Computed values

crystal, space group, case, functional, remark, result
bare Ru(0001), -, "Hf atom (bonded to 4 O, and to Ru of the surface) of intact adsorbed Hf(OEt)4, coverage 0.63 per nm²", RPBE ΔSCF on r2SCAN+rVV10 geometries, "its lab check passed, but had no case like this; its calibration, in a metal, may not carry over; less sure for a transition metal in a compound", "Hf 4f7/2 binding energy (referenced to the Fermi level, calibrated to one measured line) 15.13 eV"
anatase TiO₂ (I41/amd) with a 1.56% Si fraction on the Ti sublattice (4.6×10²⁰ cm⁻³), -, "periodic array of neutral dopants, at the undoped r2SCAN lattice", r2SCAN, not checked against measurements, mean Δa/a0 (free cell) -0.132 %; Δc/c upon cell relaxation -0.130 %; stress-free strain perpendicular to c -0.133 %; relative change in lattice parameter per unit dopant concentration -2.89 Å3; computed change in Eg due only to the lattice strain from the dopants 0.005 eV
amorphous In-Ga-Zn-O (In:Ga:Zn = 1:4:1), -, "H atom (neighbours Zn at 1.73 Å (which has 3 O), Ga at 1.77 Å (4 O); nearest O at 2.51 and 2.59 Å) at an O vacancy holding two H (charge 0; as two H on metals; the missing O was bonded to 1 In, 1 Ga and 1 Zn; nearest metals Zn at 2.1 Å, Ga at 2.2 Å, In at 2.6 Å, Ga at 2.8 Å and Zn at 3.1 Å)", LAK on r2SCAN geometries, "such values missed their lab check, which had only other elements; a learned potential made the glass", ²H quadrupole coupling C_Q (eQV_zz/h) 0.070 MHz; asymmetry parameter η of the electric field gradient tensor 0.07
ordered Hf₀.₅Zr₀.₅O₂, Pc, "Sr_Hf-Y_Hf complex, polar orthorhombic phase, Hf and Zr in alternate (001) planes, charge 0, spin 1/2, about C1 symmetry, nucleus: Zr with 7 O at 2.06 to 2.23 Å, 2.13 Å from the atom with the most spin", r2SCAN on HSE06 geometries, "a lower, rearranged state exists", CQ(⁹¹Zr) 30.7 MHz; Voronoi spin population of the atom -0.020 electrons
bare Ir(111), -, "ordered monolayer of the carboxylic acid C7HF5O2 (R-COOH → RCOO* + ½ H2, R = pentafluorophenyl)", r2SCAN+rVV10 on rev-vdW-DF2 geometries, this kind of calculation missed its lab check, "most favourable monolayer density in terms of energy per molecule (of 2.62, 3.14 and 3.93) 3.93 molecules/nm²"
amorphous Ga-Zn-O with Ga:Zn = 1:2, -, "Zn atom (bonded to 3 O; to 4 O without the defect; 1.54 Å from the defect) at an O vacancy (charge 0; the missing O was bonded to 2 Ga and 2 Zn; nearest metals Ga at 1.5 Å, Zn at 1.5 Å, Ga at 1.9 Å, Zn at 2.9 Å and Ga at 3.5 Å)", HSE06 on r2SCAN geometries, such values missed their lab check; a learned potential made the glass, zinc-67 quadrupolar coupling C_Q -11.7 MHz
pristine β-Si₃N₄(0001), -, "N atom (bonded to 2 C and Ti, and to Si of the surface; one of 3 alike) of intact adsorbed Ti(NMe2)4, coverage 0.67 per nm²", HSE06 ΔSCF on r2SCAN+rVV10 geometries, "its lab check passed, but had no case like this; the surface is metastable, as it has a lower form; at best metastable, as a reacted form is lower", "N 1s core ionization energy (relative to the vacuum level of the surface with no adsorbate, calibrated using one experimental peak) 405.42 eV; N 1s BE shift from the substrate signal 2.76 eV"
vanadium aluminum carbide (V₂AlC), P6₃/mmc, Ga_C, optB86b-vdW on r2SCAN geometries, not checked against measurements, "defect formation energy of dissolved Ga, carbon chemical potential from diamond, Ga from its bulk 5.28 eV"